At the GGA-PBE level, ordered Hf₀.₅Ti₀.₅N in #123 (-1% biaxial strain in the (100) plane) shows a computed bandgap energy of 0.00 eV.